Crystal, Symmetry, Case, Functional, Remark, Result
RhO(CHD)(ad) → RhO(ad) + CHD(ad) on rhodium (211), -, "chd: 1,3-cyclohexadiene", harmonic transition-state theory on RPBE//rev-vdW-DF2, "an adsorbate's ring lies on the surface, and has nearly left its metal; the barrier may be too low, as DFT didn't follow the whole path", log10 of the forward rate constant in s⁻¹ (200 °C) 11.0; log10 of the forward rate constant in s⁻¹ (300 °C) 11.3; log10 of the forward rate constant in s⁻¹ (400 °C) 11.5
amorphous indium-zinc oxide (2:1 In:Zn), -, "O atom (bonded to 4 In; 3.60 Å from the defect) at an O vacancy holding one H (charge +1; as H on metal; the missing O was bonded to 4 In; nearest metals In at 1.9 Å, In at 2.4 Å, In at 2.4 Å, In at 2.8 Å and Zn at 3.5 Å)", LAK on r²SCAN geometries, such values missed their lab check; a learned potential made the glass, quadrupole coupling C_Q of ¹⁷O -2.67 MHz
organosilicate glass (SiCOH) with one methyl group to each Si (modelled as Si22C22O33H66), -, "reaction Si-CH3 + HBr → Si-Br + CH4 of one molecule with one Si-CH3 bond, at one 1.84 Å bond picked as typical, with the attacked Si bonded to O at 1.62, O at 1.63, O at 1.63 and C at 1.84 Å, and the leaving C to 3 H and 1 Si at angles of 111°, 111° and 111° to the bond", rev-vdW-DF2 on r²SCAN+rVV10 geometries, "barely checked against measurements; the glass is a bond-switching model; probably about 0.2 eV too low, to judge by coupled cluster on molecules", transition-state energy (relative to the free gas and the empty glass) 1.55 eV; activation barrier (from the molecule's lowest state beside the bond) 1.66 eV
the reaction Sc(Me-amd)3(g) + SiHCl3(g) → ScSi(s) + 4 C2H2(g) + 4 HCN(g) + 13/2 H2(g) + N2(g) + 3 HCl(g), -, "Me-amd: N,N'-dimethylacetamidinate", optB88-vdW//rev-vdW-DF2, "this method missed its lab check, putting depositions too far uphill", electronic reaction energy 22.85 eV; reaction free energy with each gas at 1 bar (200 °C) 9.42 eV; reaction free energy with each gas at 1 bar (300 °C) 7.11 eV; reaction free energy with each gas at 1 bar (400 °C) 4.78 eV
HfO2, Pca21, "Al on Hf's site next to F on O's site, charge -1, spin 1/2, on the O site with 3 Hf at a mean 2.10 Å, about C1 symmetry, nucleus: Al with 5 O at 1.89 to 2.00 Å and 1 F at 1.94 Å, part of the defect, 3.94 Å from the atom with the most spin", DD-PBE0 on HSE06 geometries, this charge is never the stable one; the electron may be partly the host's own, quadrupole coupling eQVzz/h of ²⁷Al 4.39 MHz; net spin on the atom (in its Voronoi cell) 0.001 electrons
Co, P63/mmc, "vacancy-trapped phosphorus, ferromagnetic, P next to 12 Co, including the vacancy's formation, P taken from PH3 with release of H2", r²SCAN on rescaled RPBE geometries, not checked against measurements; this functional tends to overestimate metals' moments, solution energy (without zero-point energy) -0.49 eV; solution energy (with zero-point energy from RPBE) -0.70 eV
V2AlC, P63/mmc, "Fe migration by the vacancy mechanism, on Al's site, paired with a vacancy of Al", optB86b-vdW on r²SCAN geometries, not checked against measurements, solute-vacancy binding energy (positive if they attract) -0.08 eV
β-Si3N4(0001) surface with 6.0 NH2 and 6.0 NH groups per nm², -, "surface N atom (bonded to 2 H and Si, and to Ni of the adsorbate; 0.1 Å below the adsorbate-free surface's top heavy atom; one of 2 alike) beside the adsorbed product of the step N-H* + NiCp2 → N-Ni(C5H5)* + CpH, coverage 0.67 per nm²", r²SCAN+rVV10, the product may have lower forms, shortest bond length N-H 1.02 Å; longest bond length N-H 1.03 Å; bond length N-Si 1.78 Å; bond length N-Ni (to the adsorbate) 1.88 Å
Si dangling bond (backed by two C and one N) with added SH near the interface of nitrided SiO2 on 4H-SiC(11-20), -, 0.7 Å into the 4H-SiC from interface 1, HSE, "one site in one model; the site was built around H, so may be tight; a lower structure may be missing; its depth differs with its charge; not checked against measurements", "passivation reaction energy (negative if exothermic) exchanging atoms with orthorhombic S8 and H2 molecules (Fermi level at mid-gap of 4H-SiC) -1.87 eV; passivation reaction energy (negative if exothermic) from H2S, releasing 1/2 H2 (Fermi level at mid-gap of 4H-SiC) -1.44 eV"
amorphous SiO2 surface with an OH density of 4.1 nm⁻², -, "reaction O-H* + O-Sb(NMe2)2* → (O)2Sb(NMe2)* + HNMe2 (later ligand exchange; following O-H* + Sb(NMe2)3 → O-Sb(NMe2)2* + HNMe2; the grafted Sb is bonded to one O of the surface), 1.45 nm² cell", r²SCAN+rVV10, not checked against measurements; may be largely strain; one patch of a glass that a learned potential made, "reaction energy (to the separated products) 0.82 eV; reaction energy (to the adsorbed products, before desorption) -0.02 eV; desorption energy of the gaseous product 0.85 eV"
reaction Mo(CH2CHCH2)Cp(CO)2* + O* → Mo(CH2CHCH2)Cp(CO)* + CO2* on Mo(321) precovered with 10.8 O per nm², -, 1.67 nm² cell, rev-vdW-DF2, "this method missed its lab check on clean surfaces' barriers; an adsorbed state may be short-lived; it may split as it lands; the barrier may be far too high, as the path may not begin at the reactant's lowest pose; the layer rearranges into a higher form than its reference, and a lower one may exist; only an estimate, as no saddle converged", activation barrier from the separately adsorbed reactants 2.45 eV
amorphous gallium-zinc oxide (1:5 Ga:Zn), -, "O atom (bonded to 1 Ga and 3 Zn; 2.99 Å from the defect) at interstitial H (charge -1; as H on metal; nearest metals Zn at 1.6 Å, Zn at 1.8 Å, Zn at 3.1 Å, Zn at 3.2 Å and Ga at 3.3 Å)", LAK on r²SCAN geometries, such values missed their lab check; a learned potential made the glass; usually not the lowest form at this charge, quadrupole coupling C_Q of ¹⁷O 2.43 MHz
wurtzite GaN, P63mc, "As on N's site next to Fe on Ga's site, charge -1, spin 2, about C1 symmetry, nucleus: N with 4 Ga at 1.95 to 1.98 Å, 2.69 Å from the atom with the most spin", HSE, -, net p spin on the atom (in its PAW sphere) 0.018 electrons
Co substituting for Al at the coincidence interface of RuAl(110) with Ta-terminated WC-type TaN(0001), -, "one solute atom per 1.51 nm², matched at 6:10 surface cells, rotated by 24.7°, TaN strained by 1.6% and -0.5%", RPBE, "the same calculation in r2SCAN missed its lab check; an idealized interface, with no sites tried inside the TaN; the conductor would break within itself first", Rice-Wang change in the work of separation per solute atom (negative if embrittling) (solute on the RuAl fracture surface) 0.45 eV
polar orthorhombic (Pca21) Hf0.5Zr0.5O2 with Y on 12.5% of the cation sites and F on 6.25% of the anion sites, -, "stress-free, one quasi-random Hf14Zr14Y4O60F4 cell, single domain, axis 1 the long one and 3 along the polarization as counted from fluorite", r²SCAN+rVV10, not checked against measurements, piezoelectric constant e33 -1.35 C/m²; piezoelectric constant e31 -1.35 C/m²; piezoelectric constant e32 -1.39 C/m²; piezoelectric constant e15 -0.19 C/m²; piezoelectric constant e24 0.63 C/m²
GaAs, -, "gallium vacancy next to tin on the gallium site (V_Ga–Sn_Ga), charge -1, spin 1/2, about C1 symmetry, nucleus: As with 4 Ga at 2.45 to 2.48 Å, 4.07 Å from the atom with the most spin, the lower in isotropic coupling's size of 2 such", HSE, probably depends on the cell's size; sensitive to the k-mesh; the isotropic part lacks core polarization; in a test radical the isotropic part was over 25% off the all-electron value, isotropic ⁷⁵As hyperfine coupling a 18.9 MHz; axial ⁷⁵As hyperfine coupling b (A∥ = a + 2b) 15.2 MHz
inward diffusion of H at the N-terminated ε-TaN(10-11) surface, -, "1.2 H atoms/nm², from its most stable site up to 2.15 Å deep to that 2.15 to 4.3 Å deep", rev-vdW-DF2, "not checked against measurements; the saddle leads to a state with a displaced host atom; not the effective barrier, as the route passes a lower minimum that would trap the atom", energy of the saddle point relative to the starting site (without zero-point energy) 1.33 eV
aqueous HO2⁻ oxidizing the Si-Si bond of the silicon model cluster SiH3-SiH3, -, "2 further explicit waters, etchant at 1 mol/L, multistep oxidation", ωB97M-V/C-PCM//B3LYP-D4, this method missed its lab check, "Gibbs energy barrier at 25 °C (largest rise from the reactants or any minimum reached first) 46.9 kJ/mol; log10 of the Eyring rate per bond in s⁻¹ (25 °C, 1 mol/L of etchant) 4.6"
cubic In2O3, -, "zinc on the indium site next to fluorine on the oxygen site (Zn_In–F_O), in its lowest form at each charge", HSE, not checked against measurements, "relaxation volume (charge 0) -2.1 Å³; slope of the formation energy with tensile biaxial strain in the (001) plane (charge 0, minimum over orientations) 14 meV/%; slope of the formation energy with tensile biaxial strain in the (001) plane (charge 0, maximum over orientations) 32 meV/%; slope of the formation energy with tensile strain under uniaxial stress along [110] (charge 0, minimum over orientations) -5 meV/%; slope of the formation energy with tensile strain under uniaxial stress along [110] (charge 0, maximum over orientations) 23 meV/%"
pristine Al(111), -, "ordered monolayer of the thiol C7H8S (R-SH → RS* + ½ H2, R = benzyl), 4.15 molecules per nm², 2 per cell", rev-vdW-DF2, not checked against measurements; a thicker slab binds a little more weakly, "reaction energy per molecule (from the uncoated surface and the gas, negative if favourable) -1.56 eV; reaction energy per area (from the uncoated surface and the gas, negative if favourable) -6.5 eV/nm²"
SiBr3I adsorbate on a Si/Ti-terminated (131) slab of C54-type TiSi2 (bulk axes a < b < c), -, -, rev-vdW-DF2, "this method missed its lab check; an adsorbate has partly split; some starts fell apart, so it may be short-lived", "adsorption energy (negative if bound) -2.51 eV; formation energy (against HBr(g), SiH4(g), HI(g) and H2(g)) -5.41 eV"
2H-MoTe2 (space group P63/mmc) with Ti replacing 4.17% of the Mo atoms (5.4×10²⁰ cm⁻³), -, "bulk layered crystal, periodic array of neutral dopants, at the undoped r2SCAN+rVV10 lattice, site symmetry mm2, no spin-orbit coupling", LAK on r²SCAN+rVV10 geometries, "not checked against measurements; another form is close in energy, and other methods may prefer it", share of the conduction band edge on Ti 1.5 %; spin splitting of the conduction band edge (minority minus majority) 0.069 eV
monoclinic Ga2O3, -, "iron on the gallium site next to carbon on the oxygen site (Fe_Ga–C_O), charge +3, spin 2, on the Ga site with 6 O at a mean 2.00 Å and the O site with 3 Ga at a mean 1.87 Å, about Cs symmetry, nucleus: O with 3 Ga at 1.93 to 2.03 Å and 1 Fe at 1.97 Å, 1.97 Å from the atom with the most spin, mean of 2 alike", r²SCAN on HSE06 geometries, -, net spin on the atom (in its Voronoi cell) 0.091 electrons
Zr substituting for Ni at the Σ5 (210)[001] symmetric tilt grain boundary in CsCl-type NiAl, -, "one Zr atom per 0.37 nm² of boundary, pulled along its normal at 0 K with the lateral lattice held, 88-site bicrystal 5.7 Å across at its narrowest with boundaries 14 Å apart", RPBE, not checked against measurements, last normal stress before it first gives way 8.1 GPa
zircon-type HfSiO4, -, "boron on the silicon site next to aluminum on the silicon site (B_Si–Al_Si), charge -1, spin 1/2, about Cs symmetry, nucleus: Hf with 8 O at 2.08 to 2.36 Å, 2.36 Å from the atom with the most spin", PBEsol on HSE06 geometries, -, net spin on the atom (in its Voronoi cell) -0.008 electrons
hydroxylated m-ZrO2(-111) at a bridging OH coverage of 4.5 nm⁻², -, "C atom (in C11H19O2; bonded to O and 2 C; one of 2 alike) of reacted 2,2,6,6-tetramethyl-3,5-heptanedione (enol) (split into C11H19O2 (on Zr) and H (on O)), coverage 0.56 per nm²", r²SCAN ΔSCF on r²SCAN+rVV10 geometries, "its lab check passed, but had no case like this; other products may be lower; less sure, as electrons probably drifted into a level that the hole pulls down", "core-level C 1s binding energy (from the vacuum level of the adsorbate-free surface, calibrated to one measured line) 291.49 eV"
PtSSe (Se-Pt-S from the bottom) on PtSe2 bilayer with the top layer displaced halfway from the AbC AcB toward the AbC BaC stacking, -, "sites lettered from the bottom, anions in capitals, strained to a common lattice", DFT-LDA, not checked against measurements, energy relative to AbC AcB stacking 32.46 meV per unit cell; interlayer spacing between the facing atomic planes 2.870 Å; electrostatic potential step (vacuum above minus below) -653.2 mV
galena (PbS), Fm-3m, palladium on the lead site (Pd_Pb), DD-RSH-CAM, -, "distance from the Pd atom to its nearest neighbour, S (charge 0) 2.44 Å; displacement of the Pd atom from the lattice site (charge 0) 0.01 Å; distance from the Pd atom to its nearest neighbour, S (charge -2) 2.42 Å; displacement of the Pd atom from the lattice site (charge -2) 1.47 Å"
F⁻-assisted H2O2 oxidation of the Si–H bond in SiH2(SiH3)-H in water (Si cluster model), -, "3 further explicit waters, etchant at 1 mol/L, its parts already together, multistep oxidation", LC-ωPBE-D3(BJ)/SMD//B3LYP-D4, this method missed its lab check; the change with temperature is unreliable, "log10 of the Eyring rate per bond in s⁻¹ (80 °C, 1 mol/L of preassociated etchant) -10.1"
rutile SnO2, P42/mnm, "In on Sn's site next to N on O's site, in its lowest form at each charge", HSE, the pair may not be bound; the supercell may bias an open shell's anisotropy; not checked against measurements, "lowest principal value of the elastic dipole (positive if it expands the crystal) (charge -1, Fermi level at the valence band top) 6.8 eV; middle principal value of the elastic dipole (positive if it expands the crystal) (charge -1, Fermi level at the valence band top) 11.4 eV; highest principal value of the elastic dipole (positive if it expands the crystal) (charge -1, Fermi level at the valence band top) 12.8 eV"
"surface-fluorinated α-Al2O3(0001), 10.2 F nm⁻²", -, "ligand transfer F* + SiBr4 → Br* + SiFBr3, which hands Br to a top Al atom (originally bonded to 2 O and 2 F), 1.37 nm² cell", HSE06-D3(BJ)//r²SCAN+rVV10, r2SCAN+rVV10 missed its lab check on barriers; the starting site has a lower form, "activation barrier (from the adsorbed state) 0.54 eV; transition-state energy (relative to the separated reactants) 0.05 eV; reverse barrier (from the adsorbed products) 1.03 eV; overall barrier (largest rise from any state to a later one, desorption included) 0.61 eV"
bare Ru(0001) surface, -, "band of the antisymmetric C-H stretch of CH3 bonded to N (2 modes per cell) at the reacting site after the step SiMe3* → SiMe2* + Me* (earlier: SiMe3(NMe2) dissociates at its bond to NMe2), 1.0 nm² cell", GGA-PBEsol, such values missed their lab check in r2SCAN+rVV10; the product may have lower forms, harmonic wavenumber (intensity-weighted mean) 2954 cm-1